Calculated properties

Within r²SCAN, an In atom (bonded to 4 O; to 5 O without the defect; 2.86 Å from the defect) at an O vacancy holding one H (charge +1; as H on metal; the missing O was bonded to 2 In, 1 Ga and 1 Zn; nearest metals Ga at 1.8 Å, Zn at 2.3 Å, In at 2.6 Å, In at 2.9 Å and In at 3.1 Å) in amorphous oxide with a metal composition of In:Ga:Zn = 3:1:1 (remark: not checked against measurements; a learned potential made the glass; without the cell's charged background, about 0.2 eV higher per unit of positive charge; with the core hole its sign may differ) is found to have an initial-state contribution to the In 1s binding energy shift from the average over In atoms in the defect-free film of 0.28 eV and an initial-state ΔBE(In 1s) vs. the same atom without the defect of 0.04 eV.

Within r²SCAN, an In atom (bonded to 4 O and 1 H; to 5 O without the defect; 1.97 Å from the defect) at an O vacancy holding one H (charge -1; as H on metal; the missing O was bonded to 2 In and 1 Ga; nearest metals Ga at 1.9 Å, In at 2.2 Å, In at 2.3 Å, In at 3.0 Å and In at 3.6 Å) in amorphous ternary oxide containing indium and gallium in a mole ratio of 2 to 1 (remark: not checked against measurements; a learned potential made the glass; it may ionize in a larger cell; metals trap two of the electrons, and in HSE06 such forms are almost never as stable as charge +1; includes a lasting rearrangement of the glass; without the cell's charged background, about 0.2 eV higher per unit of positive charge; with the core hole its sign may differ) is found to have an initial-state contribution to the In 1s binding energy shift from the average over In atoms in the defect-free film of 0.21 eV and an initial-state ΔBE(In 1s) vs. the same atom without the defect of 0.61 eV.

An In atom (bonded to 6 O; 2.37 Å from the defect) at an O vacancy holding one H (charge +1; as H on metal; the missing O was bonded to 4 In; nearest metals In at 2.3 Å, In at 2.4 Å, In at 2.5 Å, In at 2.5 Å and In at 3.0 Å) in a-In₂O₃ was studied in r²SCAN (remark: not checked against measurements; a learned potential made the glass; without the cell's charged background, about 0.2 eV higher per unit of positive charge; with the core hole its sign may differ), where its initial-state contribution to the In 1s binding energy shift from the average over In atoms in the defect-free film equals -0.03 eV and its initial-state ΔBE(In 1s) vs. the same atom without the defect equals 0.08 eV.

An In atom (bonded to 6 O; 3.87 Å from the defect) at an O vacancy (charge 0; the missing O was bonded to 1 In and 3 Ga; nearest metals Ga at 1.6 Å, Ga at 1.7 Å, Ga at 2.3 Å, In at 2.7 Å and Ga at 3.2 Å) in amorphous In-Ga oxide (In:Ga = 1:2) was studied in r²SCAN (remark: not checked against measurements; a learned potential made the glass; with the core hole its sign may differ), where its initial-state contribution to the In 1s binding energy shift from the average over In atoms in the defect-free film equals -0.39 eV and its initial-state ΔBE(In 1s) vs. the same atom without the defect equals 0.00 eV.

Within r²SCAN, an In atom (bonded to 6 O; 3.49 Å from the defect) at an O vacancy (charge 0; the missing O was bonded to 3 In and 1 Zn; nearest metals In at 2.0 Å, In at 2.2 Å, In at 2.5 Å, Zn at 3.3 Å and In at 3.5 Å) in amorphous ternary oxide containing indium and zinc in a mole ratio of 5 to 1 (remark: not checked against measurements; a learned potential made the glass; it may ionize in a larger cell; with the core hole its sign may differ) is found to have an initial-state contribution to the In 1s binding energy shift from the average over In atoms in the defect-free film of 0.20 eV and an initial-state ΔBE(In 1s) vs. the same atom without the defect of 0.03 eV.

An In atom (with a share of the trapped electrons; neighbours O at 2.03, 2.16 and 2.19 Å; nearest metal Zn at 2.69 Å; 1.64 Å from the defect) at an O vacancy with one H 3.5 Å away (charge -1; as H on metal; the missing O was bonded to 2 In and 1 Zn; the metals nearest to the vacant site are In at 1.6 Å, Zn at 1.7 Å, Zn at 1.8 Å, In at 3.6 Å and Zn at 4.0 Å) in amorphous oxide with a metal composition of In:Ga:Zn = 2:1:2 was studied in r²SCAN (remark: not checked against measurements; a learned potential made the glass; metals trap two of the electrons, and in HSE06 such forms are almost never as stable as charge +1; without the cell's charged background, about 0.2 eV higher per unit of positive charge; with the core hole its sign may differ), where its initial-state contribution to the In 1s binding energy shift from the average over In atoms in the defect-free film equals 0.53 eV and its initial-state ΔBE(In 1s) vs. the same atom without the defect equals 0.44 eV.

An In atom (bonded to 5 O; 3.58 Å from the defect) at an O vacancy with one H 3.9 Å away (charge -1; as H on metal; the missing O was bonded to 1 In and 3 Zn; the metals nearest to the vacant site are Zn at 1.5 Å, Zn at 1.7 Å, Zn at 1.8 Å, Zn at 2.6 Å and Zn at 2.9 Å) in amorphous ternary oxide containing indium and zinc in a mole ratio of 1 to 3 was studied in r²SCAN (remark: not checked against measurements; a learned potential made the glass; metals trap two of the electrons, and in HSE06 such forms are almost never as stable as charge +1; without the cell's charged background, about 0.2 eV higher per unit of positive charge; with the core hole its sign may differ), where its initial-state contribution to the In 1s binding energy shift from the average over In atoms in the defect-free film equals 0.23 eV and its initial-state ΔBE(In 1s) vs. the same atom without the defect equals 0.04 eV.

An In atom (bonded to 5 O and 1 H; to 6 O without the defect; 2.08 Å from the defect) at an O vacancy holding one H (charge +1; as H on metal; the missing O was bonded to 2 In and 2 Zn; nearest metals Zn at 1.9 Å, In at 2.1 Å, Zn at 2.6 Å, In at 3.0 Å and In at 3.6 Å) in amorphous ternary oxide containing indium and zinc in a mole ratio of 1 to 1 was studied in r²SCAN (remark: not checked against measurements; a learned potential made the glass; without the cell's charged background, about 0.2 eV higher per unit of positive charge; with the core hole its sign may differ), where its initial-state contribution to the In 1s binding energy shift from the average over In atoms in the defect-free film equals 0.22 eV and its initial-state ΔBE(In 1s) vs. the same atom without the defect equals 0.29 eV.

An In atom (bonded to 5 O and 1 H; to 5 O without the defect; 2.04 Å from the defect) at an O vacancy holding one H (charge -1; as H on metal; the missing O was bonded to 4 In; nearest metals In at 1.7 Å, In at 2.4 Å, In at 2.5 Å, In at 2.5 Å and Zn at 2.8 Å) in amorphous ternary oxide containing indium and zinc in a mole ratio of 2 to 1 was studied in r²SCAN (remark: not checked against measurements; a learned potential made the glass; it may ionize in a larger cell; metals trap two of the electrons, and in HSE06 such forms are almost never as stable as charge +1; includes a lasting rearrangement of the glass; without the cell's charged background, about 0.2 eV higher per unit of positive charge; with the core hole its sign may differ), where its initial-state contribution to the In 1s binding energy shift from the average over In atoms in the defect-free film equals 0.35 eV and its initial-state ΔBE(In 1s) vs. the same atom without the defect equals 0.38 eV.

Within r²SCAN, an In atom (bonded to 6 O; 3.31 Å from the defect) at interstitial H (charge -1; as H on metal; nearest metals Zn at 1.7 Å, Zn at 1.9 Å, Zn at 2.5 Å, Zn at 2.8 Å and Zn at 3.1 Å) in amorphous oxide with a metal composition of In:Ga:Zn = 2:1:3 (remark: not checked against measurements; a learned potential made the glass; usually not the lowest form at this charge; includes a lasting rearrangement of the glass; without the cell's charged background, about 0.2 eV higher per unit of positive charge; with the core hole its sign may differ) is found to have an initial-state contribution to the In 1s binding energy shift from the average over In atoms in the defect-free film of -0.21 eV and an initial-state ΔBE(In 1s) vs. the same atom without the defect of -0.09 eV.

An In atom (bonded to 6 O; 3.76 Å from the defect) at an O vacancy holding two H (charge +2; as one H on metal and a hydroxyl; the missing O was bonded to 4 In; nearest metals In at 2.2 Å, In at 2.2 Å, In at 2.2 Å, In at 2.7 Å and In at 3.8 Å) in amorphous ternary oxide containing indium and gallium in a mole ratio of 3 to 1 was studied in r²SCAN (remark: not checked against measurements; a learned potential made the glass; without the cell's charged background, about 0.2 eV higher per unit of positive charge; with the core hole its sign may differ), where its initial-state contribution to the In 1s binding energy shift from the average over In atoms in the defect-free film equals -0.01 eV and its initial-state ΔBE(In 1s) vs. the same atom without the defect equals 0.21 eV.

An In atom (neighbours O at 2.04, 2.14, 2.28, 2.41 and 2.58 Å; H at 1.78 Å; nearest metal In at 3.14 Å; 1.78 Å from the defect) at an O vacancy with one H 3.6 Å away (charge -1; as H on metal; the missing O was bonded to 2 In and 1 Zn; the metals nearest to the vacant site are Zn at 1.4 Å, Ga at 1.5 Å, In at 2.4 Å, Zn at 2.9 Å and Zn at 3.5 Å) in amorphous InGaZnO4 (cooled at 3 K/ps) was studied in r²SCAN (remark: not checked against measurements; a learned potential made the glass; metals trap two of the electrons, and in HSE06 such forms are almost never as stable as charge +1; without the cell's charged background, about 0.2 eV higher per unit of positive charge; with the core hole its sign may differ), where its initial-state contribution to the In 1s binding energy shift from the average over In atoms in the defect-free film equals 0.42 eV and its initial-state ΔBE(In 1s) vs. the same atom without the defect equals 0.44 eV.